Calculated properties

Within rev-vdW-DF2, RuCl4* + Zn* -> RuCl3* + ZnCl* on Ru (0001) (remark: this method puts whole depositions too far uphill) is found to have a surface reaction energy ΔE, each adsorbate in its own cell of 0.57 eV.
the reaction AlHF2* → AlHF* + F* on Al/Ni-terminated NiAl(110) was studied in RPBE//rev-vdW-DF2 (remark: this method puts whole depositions too far uphill), where its surface reaction energy ΔE, each adsorbate in its own cell equals 0.76 eV.
The reaction [C2H3O2]* + MoO2Cl2 → Cl* + [C2H3O2]MoO2Cl* at a full inhibitor layer of acetic acid (bound by AcOH + OH* → C2H3O2* + H2O; 4.5 per nm²), less one molecule per cell, on hydroxylated monoclinic ZrO2(-111) with 4.5 bridging OH nm⁻² (1.33 nm² supercell) was studied in rev-vdW-DF2//r²SCAN+rVV10 (remark: not checked against measurements; in the adsorbed product the ligand only bridges to the surface), where its reaction energy with the products still adsorbed, referenced to the separated reactants equals -0.32 eV.
Within optB88-vdW//rev-vdW-DF2, the reaction CH2C(O)CHCC* → CH2CCHCC* + O* on Sc/Si-terminated ScSi(010) (axes c < a < b) (remark: not checked against measurements; the program warned about an electronic state) is found to have a surface reaction energy ΔE, each adsorbate in its own cell of -0.08 eV.
the dissociation of adsorbed Ti(CH3) into adsorbed Ti(CH2) and H on the N/Ti-terminated TiN(100) surface was studied in rev-vdW-DF2 (remark: this method puts whole depositions too far uphill), where its surface reaction energy ΔE, each adsorbate in its own cell equals 0.85 eV.
the surface reaction CHCHO_ads → HCO_ads + CH_ads over Mo(321) was studied in RPBE//rev-vdW-DF2 (remark: not checked against measurements), where its surface reaction energy ΔE, each adsorbate in its own cell equals 0.01 eV.
The reaction Si-N + HF → Si-F + H-N of one molecule with one Si-N bond in amorphous SiCN:H dielectric whose H atomic fraction is 39% (represented by Si36N22C28H54) (lowest among the bonds of this kind examined) was studied in rev-vdW-DF2 on r²SCAN+rVV10 geometries (remark: the same calculation in r2SCAN+rVV10 missed its lab check on reaction energies; the glass is a bond-switching model), where its reaction energy ΔE referenced to the isolated molecule and the bare glass, negative if favorable equals -1.91 eV.
Within r²SCAN+rVV10//rev-vdW-DF2, Pt(CH3)2* → Pt(CH2)(CH3)* + H* on Pt(111) (remark: this method puts whole depositions too far uphill) is found to have a surface reaction energy ΔE, each adsorbate in its own cell of -0.51 eV.
SiBrCl_ads → SiCl_ads + Br_ads on silicon-terminated TaSi2(10-12) was studied in optB88-vdW//rev-vdW-DF2 (remark: not checked against measurements), where its surface reaction energy ΔE, each adsorbate in its own cell equals -0.71 eV.
H2O* → OH* + H* on Rh(111) already carrying 11.9 × 10¹⁴ O adatoms/cm² (surface cell area 1.01 nm²) was studied in RPBE//rev-vdW-DF2 (remark: not checked against measurements), where its surface reaction energy ΔE, each adsorbate in its own cell equals 1.44 eV.
Within r²SCAN+rVV10, the reaction [C2H3O2]* + Ru(dmbd)(CO)3 → [C2H3O2]Ru(dmbd)(CO)2* + CO (Ru(dmbd)(CO)3 = tricarbonyl(2,3-dimethylbutadiene)ruthenium) at a full inhibitor layer of acetic acid (bound by AcOH + NH2* → C2H3O2* + NH3; 4.3 per nm²) on a-Si3N4 slab terminated by NH2 (4.3 nm⁻²) and NH (4.3 nm⁻²) (1.16 nm² supercell) (remark: not checked against measurements; a spectator ligand has slipped on or left its metal; its edge-sharing tetrahedra may be unusually reactive; one patch of a glass that a learned potential made; the slab has a lower form) is found to have a ΔE_rxn (separated reactants → separated products) of 1.24 eV.
the reaction Ir(acac)(CO)2* + H* → Ir(CO)2* + Hacac* on Si-terminated IrSi(011) (axes b < a < c) (Hacac: acetylacetone (enol), acac: acetylacetonate) was studied in r²SCAN+rVV10//rev-vdW-DF2 (remark: this method puts whole depositions too far uphill), where its surface reaction energy ΔE, each adsorbate in its own cell equals -0.78 eV.